compound & symmetry & case & functional & ²⁷Al quadrupolar coupling constant [MHz] & site spin magnetisation (Voronoi-cell integration) [electrons] \\
\hline
2H-AlN & - & magnesium-for-aluminum substitution adjacent to a calcium-for-aluminum substitution, charge -1, spin 1/2, about Cs symmetry, nucleus: Al with 4 N at 1.89 Å, 4.15 Å from the atom with the most spin, mean of 2 alike & DD-PBE0 on HSE06 geometries & 0.92 & 0.000 \\
α-Al2O3 & R-3c & Zr on Al's site next to Zr on Al's site, charge -1, spin 1/2, about Ci symmetry, nucleus: Al with 6 O at 1.85 to 2.00 Å, 3.55 Å from the atom with the most spin, mean of 2 alike & r2SCAN on HSE06 geometries & -4.26 & 0.001 \\